With r²SCAN+rVV10, we obtain for BiSb3Te6 (P21/m) a Bi 6s orbital occupancy per atom of 2.0, a mean energy of the filled bismuth 6s states measured from the valence band edge of -11.26 eV, a Bi 6p orbital occupancy per atom of 2.6, a Sb 5s orbital occupancy per atom of 1.9, a mean energy of the filled antimony 5s states measured from the valence band edge of -9.01 eV and a Sb 5p orbital occupancy per atom of 2.7.

Calculations on Sn4Mn6LaGe2 (P6/mmm) with r2SCAN meta-GGA yield a Sn 5s orbital occupancy per atom of 1.5, a centroid of the occupied Sn 5s PDOS (EF = 0) of -7.42 eV, a Sn 5p orbital occupancy per atom of 2.9, a centroid of the occupied Sn 5p PDOS (EF = 0) of -3.19 eV, a Ge 4s orbital occupancy per atom of 1.5 and a centroid of the occupied Ge 4s PDOS (EF = 0) of -9.14 eV.

Calculations on YCo2GeC (Cmcm) with r2SCAN meta-GGA yield an Y 4d orbital occupancy per atom of 2.1, a Co 3d orbital occupancy per atom of 7.8, a centroid of the occupied Co 3d PDOS (EF = 0) of -2.28 eV, a Ge 4s orbital occupancy per atom of 1.4, a centroid of the occupied Ge 4s PDOS (EF = 0) of -9.58 eV and a Ge 4p orbital occupancy per atom of 3.1.

With r²SCAN+U, we obtain for CuPtAsO6 (C2/c) a Cu 3d orbital occupancy per atom of 9.1, a centroid of the occupied Cu 3d PDOS (EF = 0) of -3.88 eV, a Pt 5d orbital occupancy per atom of 7.4, a centroid of the occupied Pt 5d PDOS (EF = 0) of -4.29 eV, an As 4s orbital occupancy per atom of 0.7 and a centroid of the occupied As 4s PDOS (EF = 0) of -9.82 eV.

Calculations on BiGa5In4 (Pmmn) with r2SCAN meta-GGA yield an In 5s orbital occupancy per atom of 1.2, a centroid of the occupied In 5s PDOS (EF = 0) of -4.95 eV, an In 5p orbital occupancy per atom of 1.7, a Ga 4s orbital occupancy per atom of 1.2, a centroid of the occupied Ga 4s PDOS (EF = 0) of -5.86 eV and a Ga 4p orbital occupancy per atom of 1.9.

Calculations on Pu2KF6 (I4/mmm) with r²SCAN+U yield a F 2p orbital occupancy per atom of 5.5 and a centroid of the occupied F 2p PDOS (EF = 0) of -7.61 eV.

Calculations on AuTi3O (Cmcm) with r2SCAN meta-GGA yield a Ti 3d orbital occupancy per atom of 2.9, a centroid of the occupied Ti 3d PDOS (EF = 0) of -1.96 eV, an Au 5d orbital occupancy per atom of 9.5, a centroid of the occupied Au 5d PDOS (EF = 0) of -5.60 eV, an O 2p orbital occupancy per atom of 4.9 and a centroid of the occupied O 2p PDOS (EF = 0) of -7.85 eV.

With r²SCAN+rVV10, we obtain for Ba2CuGe (R3m) a Ge 4p orbital occupancy per atom of 4.1 and a centroid of the occupied Ge 4p PDOS (EF = 0) of -1.86 eV.

Calculations on NiMgY3 (P21/m) with r2SCAN meta-GGA yield an Y 4d orbital occupancy per atom of 2.2, a centroid of the occupied Y 4d PDOS (EF = 0) of -1.36 eV, a Ni 3d orbital occupancy per atom of 8.9 and a centroid of the occupied Ni 3d PDOS (EF = 0) of -2.04 eV.

Calculations on BeAu3Sr (P4/nmm) with r2SCAN meta-GGA yield an Au 5d orbital occupancy per atom of 9.7 and a centroid of the occupied Au 5d PDOS (EF = 0) of -4.67 eV.

With r2SCAN meta-GGA, we obtain for TaNp3Na4N8 (R-3m) a Np 6d orbital occupancy per atom of 1.8, a centroid of the occupied Np 6d PDOS (EF = 0) of -3.99 eV, a Np 5f orbital occupancy per atom of 3.8, a centroid of the occupied Np 5f PDOS (EF = 0) of -1.76 eV, a Ta 5d orbital occupancy per atom of 2.6 and a centroid of the occupied Ta 5d PDOS (EF = 0) of -4.17 eV.

With r²SCAN+U, we obtain for Ca3Ni2O7 (Cmc21) a Ni 3d orbital occupancy per atom of 8.0, a centroid of the occupied Ni 3d PDOS (EF = 0) of -3.69 eV, an O 2p orbital occupancy per atom of 5.1 and a centroid of the occupied O 2p PDOS (EF = 0) of -2.11 eV.

With r2SCAN meta-GGA, we obtain for SnNbTa (I4mm) a Ta 5d orbital occupancy per atom of 4.0, a centroid of the occupied Ta 5d PDOS (EF = 0) of -2.13 eV, a Nb 4d orbital occupancy per atom of 4.4, a centroid of the occupied Nb 4d PDOS (EF = 0) of -2.09 eV, a Sn 5s orbital occupancy per atom of 1.2 and a centroid of the occupied Sn 5s PDOS (EF = 0) of -8.49 eV.

With r²SCAN+rVV10, we obtain for GaRhBa (P4/nmm) a Ga 4p orbital occupancy per atom of 2.5 and a centroid of the occupied Ga 4p PDOS (EF = 0) of -2.19 eV.

With r²SCAN+rVV10, we obtain for C8H9F8N4NiP (P4/nmm) a Ni 3d orbital occupancy per atom of 8.2, a mean energy of the filled nickel 3d states measured from the valence band edge of -1.90 eV, a C 2p orbital occupancy per atom of 2.4, a mean energy of the filled carbon 2p states measured from the valence band edge of -5.51 eV, a P 3p orbital occupancy per atom of 0.8 and a mean energy of the filled phosphorus 3p states measured from the valence band edge of -8.16 eV.

Calculations on Er2CuS2O14Te2 (P-1) with r²SCAN+U yield an Er 5d orbital occupancy per atom of 1.1, a mean energy of the filled erbium 5d states measured from the valence band edge of -3.66 eV, a Cu 3d orbital occupancy per atom of 9.2, a mean energy of the filled copper 3d states measured from the valence band edge of -2.91 eV, a Te 5s orbital occupancy per atom of 1.4 and a mean energy of the filled tellurium 5s states measured from the valence band edge of -7.83 eV.

Calculations on InPbTlF6 (Imma) with r2SCAN meta-GGA yield a Pb 6p orbital occupancy per atom of 0.6, a mean energy of the filled lead 6p states measured from the valence band edge of -3.19 eV, an In 5s orbital occupancy per atom of 0.4, a mean energy of the filled indium 5s states measured from the valence band edge of -5.48 eV, an In 5p orbital occupancy per atom of 0.6 and a mean energy of the filled indium 5p states measured from the valence band edge of -3.93 eV.

With r2SCAN meta-GGA, we obtain for Sn4Ga2Sr (Cmmm) a Ga 4s orbital occupancy per atom of 1.2, a centroid of the occupied Ga 4s PDOS (EF = 0) of -6.39 eV, a Ga 4p orbital occupancy per atom of 2.4, a centroid of the occupied Ga 4p PDOS (EF = 0) of -3.06 eV, a Sn 5s orbital occupancy per atom of 1.6 and a centroid of the occupied Sn 5s PDOS (EF = 0) of -6.39 eV.

With r2SCAN meta-GGA, we obtain for MgHfZn2 (P4/mmm) a Hf 5d orbital occupancy per atom of 3.7, a centroid of the occupied Hf 5d PDOS (EF = 0) of -1.86 eV, a Zn 3d orbital occupancy per atom of 9.9 and a centroid of the occupied Zn 3d PDOS (EF = 0) of -7.47 eV.

Calculations on AlBiBaSe4 (P21/m) with r²SCAN+rVV10 yield a Se 4p orbital occupancy per atom of 4.8 and a mean energy of the filled selenium 4p states measured from the valence band edge of -1.96 eV.

With r2SCAN meta-GGA, we obtain for Cu4La3P4O2 (I4/mmm) a P 3p orbital occupancy per atom of 3.9, a centroid of the occupied P 3p PDOS (EF = 0) of -3.53 eV, an O 2p orbital occupancy per atom of 4.7 and a centroid of the occupied O 2p PDOS (EF = 0) of -3.36 eV.

Calculations on Am3AlFeS7 (P63) with r2SCAN meta-GGA yield a Fe 3d orbital occupancy per atom of 6.2, a centroid of the occupied Fe 3d PDOS (EF = 0) of -4.27 eV, an Al 3p orbital occupancy per atom of 1.6, an Am 6d orbital occupancy per atom of 1.9, an Am 5f orbital occupancy per atom of 6.4 and a centroid of the occupied Am 5f PDOS (EF = 0) of -0.77 eV.

With r2SCAN meta-GGA, we obtain for Ag7Ca3Ge4 (Imm2) an Ag 4d orbital occupancy per atom of 9.8, a centroid of the occupied Ag 4d PDOS (EF = 0) of -5.09 eV, a Ge 4s orbital occupancy per atom of 1.6, a centroid of the occupied Ge 4s PDOS (EF = 0) of -8.56 eV, a Ge 4p orbital occupancy per atom of 3.5 and a centroid of the occupied Ge 4p PDOS (EF = 0) of -2.81 eV.

With r2SCAN meta-GGA, we obtain for CuLi2NaH4 (I-42m) a Cu 3d orbital occupancy per atom of 9.8, a mean energy of the filled copper 3d states measured from the valence band edge of -2.18 eV, a H 1s orbital occupancy per atom of 1.5 and a mean energy of the filled hydrogen 1s states measured from the valence band edge of -3.84 eV.

With r²SCAN+rVV10, we obtain for Sn2InLaCl8 (P-1) a La 5d orbital occupancy per atom of 1.5, a La 4f orbital occupancy per atom of 0.2, a mean energy of the filled lanthanum 4f states measured from the valence band edge of -2.30 eV, an In 5s orbital occupancy per atom of 1.9, a mean energy of the filled indium 5s states measured from the valence band edge of -1.85 eV and an In 5p orbital occupancy per atom of 0.7.

Calculations on ZnCdO2 (P3m1) with r2SCAN meta-GGA yield a Cd 4d orbital occupancy per atom of 9.9, a mean energy of the filled cadmium 4d states measured from the valence band edge of -6.72 eV, a Zn 3d orbital occupancy per atom of 9.9, a mean energy of the filled zinc 3d states measured from the valence band edge of -4.61 eV, an O 2p orbital occupancy per atom of 5.4 and a mean energy of the filled oxygen 2p states measured from the valence band edge of -2.47 eV.

With r2SCAN meta-GGA, we obtain for BiBa2TeO6 (Fm-3m) a Te 5s orbital occupancy per atom of 1.2, a centroid of the occupied Te 5s PDOS (EF = 0) of -9.76 eV, a Te 5p orbital occupancy per atom of 1.5, a centroid of the occupied Te 5p PDOS (EF = 0) of -7.29 eV, an O 2p orbital occupancy per atom of 5.0 and a centroid of the occupied O 2p PDOS (EF = 0) of -4.50 eV.

With r2SCAN meta-GGA, we obtain for Ga5Zn3Ba2 (P-4m2) a Ba 5p orbital occupancy per atom of 5.9, a centroid of the occupied Ba 5p PDOS (EF = 0) of -13.40 eV, a Zn 3d orbital occupancy per atom of 10, a centroid of the occupied Zn 3d PDOS (EF = 0) of -7.31 eV, a Ga 4s orbital occupancy per atom of 1.3 and a centroid of the occupied Ga 4s PDOS (EF = 0) of -6.00 eV.

With r2SCAN meta-GGA, we obtain for bytízite (Cu3SbSe3) a Cu 3d orbital occupancy per atom of 9.8, a mean energy of the filled copper 3d states measured from the valence band edge of -2.26 eV, a Sb 5s orbital occupancy per atom of 1.8, a mean energy of the filled antimony 5s states measured from the valence band edge of -9.19 eV, a Sb 5p orbital occupancy per atom of 2.7 and a Se 4p orbital occupancy per atom of 4.7.

Calculations on SnAu3Sb3 (P-1) with r²SCAN+rVV10 yield a Sb 5s orbital occupancy per atom of 1.8, a centroid of the occupied Sb 5s PDOS (EF = 0) of -9.28 eV, a Sb 5p orbital occupancy per atom of 3.3 and a centroid of the occupied Sb 5p PDOS (EF = 0) of -3.35 eV.

With r2SCAN meta-GGA, we obtain for W2AgSrO8 (P-1) an Ag 4d orbital occupancy per atom of 9.4, a mean energy of the filled silver 4d states measured from the valence band edge of -3.20 eV, a W 5d orbital occupancy per atom of 3.1, a mean energy of the filled tungsten 5d states measured from the valence band edge of -4.79 eV, an O 2p orbital occupancy per atom of 4.9 and a mean energy of the filled oxygen 2p states measured from the valence band edge of -3.19 eV.

Calculations on YAgTe2O8 (I-4) with r2SCAN meta-GGA yield an Ag 4d orbital occupancy per atom of 9.9, a mean energy of the filled silver 4d states measured from the valence band edge of -0.88 eV, an Y 4d orbital occupancy per atom of 1.1, a mean energy of the filled yttrium 4d states measured from the valence band edge of -4.45 eV, a Te 5s orbital occupancy per atom of 0.7 and a mean energy of the filled tellurium 5s states measured from the valence band edge of -10.06 eV.